B2 Gd1 O6 Rb3 (space group Pnnm) | PBE+U | heat of formation: -2.77 eV/atom
B1 In1 N4 Sc2 (space group Cmmm) | PET-OMat-S (machine-learned potential) | heat of formation: -0.49 eV/atom
Ga1 Ni1 Sn1 (space group I4mm) | PET-OMat-S (machine-learned potential) | heat of formation: -0.03 eV/atom
Ba2 La1 O6 Sb1 (space group R-3) | LDA (remark: doubtful: it includes the strain energy of another functional's geometry) | heat of formation: -2.93 eV/atom
Ni2 Pd1 Pt1 Si4 (space group Pm) | PBE (remark: doubtful: it includes the strain energy of another functional's geometry) | heat of formation: -0.53 eV/atom
Fe2 La1 O6 Sr1 (space group P4/mmm) | PBEsol | heat of formation: -2.36 eV/atom
wurtzite mercury telluride (space group P63mc), started as Cmc21 | PBE+D3 | heat of formation: -0.07 eV/atom; vs measured: HgTe (F-43m): formation enthalpy -7.6 kcal/mol (298 K)
ordered Pd2Ge0.5Sn0.5 (space group P-6m2) | vdW-DF-C09 (remark: doubtful: it includes the strain energy of another functional's geometry) | heat of formation: -0.42 eV/atom